DFT results

compound & space group & experiment & functional & result \\
\hline
ZnInGaO4 & R3m, no. 160 & ZnInGaO4 (R-3m): band gap = 3.5 eV (single crystal) & GW (G₀W₀@r2SCAN) & calculated energy band gap 3.48 eV \\
MgCrSn4 & I4/mcm & - & r2SCAN & minimum Cr–Sn interatomic distance 2.93 Å; minimum Mg–Cr interatomic distance 2.93 Å \\
SrScZrPt2 & I-4m2 & - & r2SCAN & Sc 3d electron count per atom (filled states) 1.9; Sc 3d-band center vs. EF (occupied states) -2.16 eV; Zr 4d electron count per atom (filled states) 3.2; Zr 4d-band center vs. EF (occupied states) -2.24 eV; Pt 5d electron count per atom (filled states) 9.0; Pt 5d-band center vs. EF (occupied states) -3.87 eV \\
Tb3SbO7 & Cmcm & - & r2SCAN & bulk modulus B0 174 GPa \\
CaSeO4 & I41/a & - & r2SCAN & elastic constant C11 160 GPa; elastic constant C12 69.5 GPa; elastic constant C13 54.9 GPa; elastic constant C33 124 GPa; elastic constant C44 41.1 GPa; elastic constant C66 52.2 GPa \\
Mg2CuAl & P4mm, no. 99 & - & r2SCAN & abs(CQ) for Al 0.580 MHz; maximum aluminum nuclear quadrupole resonance (NQR) frequency 0.174 MHz \\
LaSc2Te4 & Cmcm & - & r2SCAN+rVV10 & minimum Sc–Te interatomic distance 2.88 Å; minimum La–Te interatomic distance 3.20 Å \\
CaCo4As12 & Im-3, no. 204 & - & r2SCAN & plasma frequency 2.03 eV; √⟨v_F²⟩ 2.90 ×10⁵ m/s; ρ0λ product 38.8 ×10⁻¹⁶ Ω m²; transport spin polarization Pt 97 % \\
PbSO4 & Pnma & - & r2SCAN shifted to the HSE06 gap + spin-orbit coupling & direct optical absorption onset E_onset at 1 μm⁻¹ 5.29 eV; calculated absorption onset energy minus bandgap 0.07 eV; direct optical absorption onset E_onset at 10 μm⁻¹ 5.45 eV; α_dir(589 nm) 0.00 per μm; ideal PCE at 0.5 μm absorber thickness (direct transitions only) 0.0 % \\
Li2MgSbS4 & Imma, no. 74 & - & r2SCAN & DOS at the Fermi level 0.25 per eV per atom \\
PdAuGa2 & P21/m & - & r2SCAN & Pd 4d electron count per atom (filled states) 9.3; Pd 4d-band center vs. EF (occupied states) -3.33 eV; Au 5d electron count per atom (filled states) 9.6; Au 5d-band center vs. EF (occupied states) -5.24 eV; Ga 4s electron count per atom (filled states) 1.2; Ga 4s-band center vs. EF (occupied states) -6.46 eV \\
Zr2RuAg & P4/mmm & - & r2SCAN & average Bader volume of Zr 14.7 Å^3; average Bader volume of Ru 22.5 Å^3; average Bader volume of Ag 23.2 Å^3 \\